Task: estimate the PBEsol on HSE06 geometries result for a Nb substitutional on Zr complexed with interstitial O in monoclinic ZrO$_{2}$ (P2$_{1}$/c) (charge 0, spin 1/2, about C1 symmetry, nucleus: Zr with 7 O at 2.06 to 2.30 Å, 3.13 Å from the atom with the most spin) (remark: this charge is never the stable one; the isotropic part lacks core polarization).
Answer: anisotropic component (A∥ − A$_{iso}$)/2 of the ⁹¹Zr hyperfine tensor 0.20 MHz